Simulation summary

## β-trisilicon tetranitride, substitutional Rh impurity at the Si site (Rh(Si)), charge -1, spin 1, about C1 symmetry, nucleus: Si with 4 N at 1.68 to 1.77 Å, 2.85 Å from the atom with the most spin
hybrid DFT (HSE06) results
remark: the isotropic part lacks core polarization
²⁹Si HFC Axx (principal value of smallest magnitude): 3.01 MHz
²⁹Si principal hyperfine coupling constant (intermediate in magnitude): 4.99 MHz
silicon-29 hyperfine interaction along the principal axis of strongest coupling: 5.40 MHz

## iPrOH adsorbed on hydroxylated wurtzite ZnO(0001), with 5.6 bridging OH per nm², coverage 0.92 per nm², reacted: split into C3H7O (on Zn) and H (on O), 1 O-H bond opened
RPBE-D3//r2SCAN+rVV10 results
remark: not checked against measurements; the slab has an unscreened polarization field; other products may be lower
energy change on reactive adsorption of the gas-phase molecule (negative if exothermic): -1.54 eV

## Sc in place of one Mo atom 1.4 Å below the Mo(100) surface
r2SCAN+rVV10 on rescaled rev-vdW-DF2 geometries results
remark: the same calculation in rev-vdW-DF2 missed its lab check on pure metals
substitution energy of Sc for Mo relative to bulk Sc and bulk Mo: 0.35 eV
E_seg (vs. equivalent site 4.6 Å deep, negative when this site is preferred): -0.14 eV

## tetragonal Ru2Al3 (I4/mmm, No. 139), substitutional Ag impurity at the Al site (Ag(Al)), the lowest of the inequivalent sites, rich limits set by the pure elements or spontaneous vacancies, ignoring other compounds
DFT (r2SCAN) results
remark: not checked against measurements
solution energy of Ag under Ru-rich conditions, relative to bulk Ag: 1.55 eV
solution energy of Ag under Al-rich conditions, relative to bulk Ag: 2.83 eV

## bare rhodium (111) substrate, band of the C-C stretch of CH bonded to two C and Ru (the higher in wavenumber of 2 such; 2 modes per cell) at the reacting site after the step RuCp2 → Ru(C5H5)* + C5H5*, 1.0 nm² cell
rev-vdW-DF2 results
remark: not checked against measurements; the product may have lower forms
IR intensity per cell with the field normal to the surface: 0.2 km/mol

## amorphous In-Ga oxide (In:Ga = 3:1), O atom (neighbours Ga at 1.96 Å (which has 4 O), Ga at 1.97 Å (4 O), In at 2.17 Å (4 O); 2.24 Å from the defect) at an O vacancy (charge +2; the missing O was bonded to 3 In and 1 Ga; nearest metals Ga at 2.0 Å, In at 2.3 Å, In at 2.7 Å, In at 2.8 Å and In at 3.1 Å), 1 eV broadening, energy scale calibrated to ZnO's measured peak
LAK with a full core hole on r2SCAN geometries results
remark: not checked against measurements; a learned potential made the glass
O K-edge XAS peak cross-section (1st of 3 peaks): 1.17 Mb
σ_abs at O K-edge peak 2 of 3: 0.81 Mb
oxygen K-edge X-ray absorption cross section at peak 3 of 3: 0.46 Mb

## TiN(100) (clean surface), F atom (bonded to C; one of 2 alike) of intact adsorbed CF3, coverage 0.86 per nm²
r2SCAN+rVV10 results
fluorine–carbon bond length: 1.35 Å
height relative to the topmost heavy atom of the surface before adsorption: 2.9 Å

## zinc-blende GaAs (F-43m), Sb on Ga's site, net spin 1 μB at charge +1 and 0 μB at charge 0
DFT (r2SCAN) results
remark: this method missed its lab check
(0/+) CTL above the VBM: 0.86 eV
(0/+) CTL below the CBM: 0.10 eV